{"formula": "SiO2/GaN structure with polar interfaces", "case": "N atom (bonded to 4 Ga at 1.94 to 1.95 Å; 5.9 Å into the GaN from the interface at the N face (000-1) of GaN) in a stack", "xc": "HSE06 hybrid DFT", "remark": "one small model of the interface", "IAO-derived net atomic charge q(N) in the ground state [e]": -0.86}
{"formula": "alpha-quartz silicon(IV) oxide", "sg": "P3_221", "case": "pair made of a C substitutional on Si and a native O interstitial (C_Si–O_i), charge +1, C1 symmetry, local vibrational mode: the 2nd highest of 2", "xc": "r2SCAN meta-GGA", "mode kinetic energy fraction on the defect C": 0.68, "fraction of the mode's kinetic energy on one O atom 1.28 Å from the defect C atom": 0.16, "fraction of the mode's kinetic energy on one O atom 1.29 Å from the defect C atom": 0.10, "angle between the c axis and the displacement of the defect C atom [°]": 60}
{"formula": "wurtzite aluminium nitride", "sg": "P6_3mc", "case": "pair made of an O substitutional on N and a Zn substitutional on Al (O_N–Zn_Al), most stable geometry for each charge state", "xc": "HSE06 hybrid DFT", "remark": "not checked against measurements", "relaxation volume in charge state +1 with the Fermi level at the valence band maximum [Å^3]": 2.9, "relaxation volume for q = +1, EF at the CBM [Å^3]": 9.9, "linear strain dependence of the formation energy under in-plane biaxial tension on (001), defect charge +1, Fermi level pinned at the valence band edge [meV/%]": -15, "dE_f/dε for uniaxial stress ∥ [100] (ε > 0 in tension, q = +1, EF = E_VBM, min. over orientations) [meV/%]": -9, "strain coefficient of the formation energy (tension positive) for uniaxial loading along [100] with free lateral relaxation, most positive over orientations, charge +1, Fermi level at EV [meV/%]": -4}
{"formula": "loss of a neutral In atom on electron ionization of gaseous In(NH3) to leave NH3⁺ and 2 free electrons", "xc": "PBE0-D3(BJ)//ωB97X-D3(BJ)", "remark": "not checked against measurements", "thermochemical threshold at 0 K [eV]": 10.32}
{"formula": "neutral O atom interacting with a neutral Cu atom in vacuum", "case": "lowest-energy state found, zero impact parameter, as a function of c.m. collision energy", "xc": "scalar-relativistic CCSD(T)", "remark": "not checked against measurements", "turning-point distance for a collision energy of 1000 eV [angstrom]": 0.3862, "turning-point distance for a collision energy of 3000 eV [angstrom]": 0.2425}
{"formula": "Si0.5Ge0.5(100), with OH on each dimer's Si and H on its Ge, on alternate sides of the row", "case": "reaction aniline → NHPh* + H* (by N-H scission, opening one of the surface's Si-Ge bonds), A = 1.22 nm², P = 10 Pa", "xc": "transition-state theory on ωB97M-V//r2SCAN+rVV10", "remark": "r2SCAN+rVV10 missed its lab check on sticking probabilities; a higher saddle may lie on the way; one random arrangement of the alloy", "Arrhenius parameter Ea for the rate constant from the adsorbed state at 250 °C [eV]": 0.90, "log k (base 10, k in s⁻¹) for the surface reaction from the adsorbed state at 250 °C": 3.3, "log10(k_−1/s⁻¹) for the reverse step at 250 °C": 0.3, "base-10 logarithm of the per-site forward rate in s⁻¹ at 250 °C, assuming no reverse reaction": -3.3}
{"formula": "GaF3(01-12) at its fivefold site", "case": "reaction Ga* + 3 F* + Hacac(g) → Ga vacancy + GaF2(acac)(g) + HF(g) at a top Ga atom (originally bonded to 5 F), 2.01 nm² surface cell", "xc": "ωB97M-V//r2SCAN+rVV10", "remark": "r2SCAN+rVV10 missed its lab check on which materials etch", "overall ΔE per removed atom [eV]": 3.44}
{"formula": "gas-phase bond fission of CrOF2 yielding CrF2 + O", "xc": "PBE0-D3(BJ)//ωB97X-D3(BJ)", "remark": "not checked against measurements", "ΔE_diss(0 K) [eV]": 4.62}
{"formula": "bare Pt(111)", "case": "one impact of a neutral 4 eV Xe atom, incident at 45° from the normal, on a line that passes 1.31 Å from Pt at the top and 1.61 Å from Pt at the top, slab at 0 K", "xc": "r2SCAN molecular dynamics", "remark": "one trajectory, not a mean", "maximum depth reached by the incident Xe (zero at the highest slab atom, positive into the slab) [angstrom]": -1.98, "projectile–Pt d_min over the whole run [angstrom]": 2.47, "highest recoil energy among the slab's platinum atoms [eV]": 0.22}
{"formula": "an isolated pair of neutral Cs and Au atoms", "case": "lowest electronic state found, classical scattering by the repulsive part of the potential, by centre-of-mass energy", "xc": "scalar-relativistic LDA", "remark": "not checked against measurements", "momentum-transfer cross section at 100 eV [Å²]": 5.82, "momentum-transfer cross section at 300 eV [Å²]": 3.89, "momentum-transfer cross section at 1000 eV [Å²]": 2.29, "momentum-transfer cross section at 3000 eV [Å²]": 1.29}
{"formula": "bond scission of adsorbed Al(CH3)F2 that gives Al(CH3)F* and F* on molybdenum (111)", "xc": "harmonic transition-state theory on RPBE//rev-vdW-DF2", "log10(k1/s⁻¹), forward step, T = 200 °C": 5.5, "log10(k1/s⁻¹), forward step, T = 300 °C": 6.8, "log10(k1/s⁻¹), forward step, T = 400 °C": 7.8, "common logarithm of the rate constant of the back reaction in s⁻¹ per site, at 300 °C and unit coverages": 9.8, "common logarithm of the reaction probability per molecule striking the surface from the gas at 300 °C": 0.0}
{"formula": "gaseous SnMe3(vinyl)", "case": "name: trimethyl(vinyl)tin", "xc": "binary-encounter-Bethe (BEB) theory on Hartree-Fock orbitals with an ωB97M-V threshold", "remark": "not checked against measurements", "70 eV total electron ionisation (EI) cross-section [Å²]": 17.7, "100 eV total electron ionisation (EI) cross-section [Å²]": 16.9, "200 eV total electron ionisation (EI) cross-section [Å²]": 13.1, "500 eV total electron ionisation (EI) cross-section [Å²]": 7.50, "1000 eV total electron ionisation (EI) cross-section [Å²]": 4.50}
{"formula": "oxygen vacancy near the a-HfO2/a-Al2O3 interface", "case": "5.0 Å into the amorphous Al2O3 from interface 1, total charge +1, reaction: H in the O vacancy → the vacancy + H on a nearby anion", "xc": "HISS + transition-state theory with a kT/h prefactor", "remark": "one path at one site in one model; not checked against measurements", "log₁₀ of the forward reaction rate (s⁻¹) including zero-point energy at 125 °C": -26.8, "log₁₀ of the forward reaction rate (s⁻¹) including zero-point energy at 400 °C": -10.4}
{"formula": "interstitial O in amorphous In-Ga-Zn-O with an In:Ga:Zn atomic ratio of 3:2:1", "case": "at a site where it rests at charge 0 as a peroxide ion, with O bonded to Ga at 1.97 Å, Ga at 2.02 Å, Zn at 2.15 Å, and O bonded to In at 2.18 Å, Zn at 2.24 Å", "xc": "HSE06 hybrid DFT", "remark": "a learned potential made the glass; not checked against measurements, and a related check on crystals missed; the RPA puts such levels lower in energy; one site in one model", "(2-/0) transition level below the conduction band [eV]": 0.68}
{"formula": "regular In-O bond near the a-Al2O3/a-InGaZnO4 interface", "case": "3.3 Å into the amorphous InGaZnO4 from interface 2, total charge 0, reaction: In-O + H2O → In-OH + H-O", "xc": "RPBE", "remark": "one path at one site in one model; may include a change elsewhere in the stack; not checked against measurements", "energy of the reaction-path starting point relative to the neutral site and H2O at infinite separation [eV]": 0.55, "relative energy of the transition state (zero: separated neutral site and H2O gas molecule) [eV]": 1.16}
{"formula": "amorphous HfO2 with 6.7 OH per nm²", "case": "reaction O-H* + HfCl4 → O-HfCl3* + HCl at a full inhibitor layer of trimethoxy(phenyl)silane (bound by SiPh(OMe)3 + H* → SiC8H11O2* + CH4O; 2.5 per nm²), 1.19 nm² cell", "xc": "optB88-vdW//r2SCAN+rVV10", "remark": "not checked against measurements; an unconfirmed saddle; one patch of a glass that a learned potential made; other bonds change too", "energy of the transition state with respect to the separated reactants [eV]": 0.36, "activation barrier relative to the adsorbed state [eV]": 1.34, "transition-state energy difference between the inhibited and uninhibited surfaces (inhibited − uninhibited, each at its best site) [eV]": 1.85}
{"formula": "cristobalite-like germanium(IV) selenide", "sg": "I-42d", "case": "Sb substitutional on Se (Sb_Se)", "xc": "r2SCAN+rVV10 with HSE06 band edges", "remark": "this method missed its lab check on levels", "zero-phonon energy for hole capture at a centre of charge -1 [eV]": 1.59, "reorganisation energy λ for hole capture by a centre of charge -1 [eV]": 0.28, "average phonon energy for hole capture in charge state -1 [meV]": 22, "lower-bound Huang-Rhys factor for capture of a hole by the defect with charge -1": 12.8, "classical barrier for nonradiative hole capture in charge state -1 [eV]": 1.56, "300 K emission peak width (FWHM) for capture of a VBM hole by the -1 charge state [eV]": 0.29}
{"formula": "clean W(110)", "case": "inhibitor layer of hexafluoroacetylacetone (enol) (bound by Hhfac → C5HO2F6* + ½ H2), 1.48 nm² supercell", "xc": "rev-vdW-DF2//r2SCAN+rVV10", "remark": "r2SCAN+rVV10 missed its lab check on layers' densities and losses", "maximum coverage before sites run out or added molecules gain over 2.0 eV less than the first [molecules per nm²]": 2.0}
{"formula": "cubic LiMgPdSb", "sg": "F-43m", "xc": "GGA-PBEsol", "remark": "the lattice has imaginary phonons at 295 K in one or more functionals", "a-axis length [angstrom]": 6.471}
{"formula": "amorphous In-Ga-Zn oxide (In:Ga:Zn = 2:1:2)", "case": "Ga atom (bonded to 4 O; 3.61 Å from the defect) at interstitial H (charge -1; as H on metal; nearest metals Zn at 1.7 Å, In at 1.8 Å, In at 2.4 Å, In at 3.1 Å and Zn at 3.6 Å)", "xc": "r2SCAN meta-GGA", "remark": "not checked against measurements; a learned potential made the glass; usually not the lowest form at this charge; without the cell's charged background, about 0.2 eV higher per unit of positive charge; with the core hole its sign may differ", "Ga 1s binding energy shift in the initial-state approximation, relative to the Ga mean in the pristine film [eV]": -0.42, "initial-state ΔBE(Ga 1s) vs. the same atom without the defect [eV]": -0.28}
{"formula": "CHCHCCHCHO* + O* -> CHCHCCHCO* + OH* on Cu (111)", "xc": "harmonic transition-state theory on rev-vdW-DF2", "remark": "this method missed its lab check on barriers", "log10 of the site-normalized forward rate constant in s⁻¹ at unit coverages, 200 °C": 2.9, "log10 of the site-normalized forward rate constant in s⁻¹ at unit coverages, 300 °C": 4.7, "log10 of the site-normalized forward rate constant in s⁻¹ at unit coverages, 400 °C": 6.0, "common logarithm of the rate constant of the back reaction in s⁻¹ per site, at 300 °C and unit coverages": 2.9}
{"formula": "theta-aluminum(III) oxide", "sg": "C2/m", "case": "aluminum–oxygen divacancy (V_Al–V_O), most stable geometry for each charge state", "xc": "DD-r2SCAN", "remark": "the supercell may bias an open shell's anisotropy; not checked against measurements", "lowest eigenvalue of the elastic dipole tensor in charge state 0 (positive for lattice expansion) [eV]": -10.1, "intermediate eigenvalue of the elastic dipole tensor in charge state 0 (positive for lattice expansion) [eV]": -6.3, "P1 in the 0 charge state (elastic dipole principal values ordered P1 ≥ P2 ≥ P3, positive for dilatation of the crystal) [eV]": 3.6}
{"formula": "gaseous HfCl3Br", "case": "name: bromotrichlorohafnium", "xc": "binary-encounter-Bethe (BEB) theory on Hartree-Fock orbitals with an ωB97M-V threshold", "remark": "not checked against measurements; Hartree-Fock's electronic state may differ from DFT's", "Maxwell-averaged electron ionisation rate coefficient ⟨σv⟩ at Te = 2 eV [m³/s]": 2.4e-16, "Maxwell-averaged electron ionisation rate coefficient ⟨σv⟩ at Te = 3 eV [m³/s]": 2.6e-15, "Maxwell-averaged electron ionisation rate coefficient ⟨σv⟩ at Te = 5 eV [m³/s]": 2e-14, "Maxwell-averaged electron ionisation rate coefficient ⟨σv⟩ at Te = 10 eV [m³/s]": 1.1e-13}
{"formula": "gas-phase dissociative electron attachment e⁻ + AlMeI2 → AlI2 + CH3⁻", "xc": "PBE0-D3(BJ)//ωB97X-D3(BJ)", "remark": "not checked against measurements", "thermochemical threshold at 0 K [eV]": 3.34}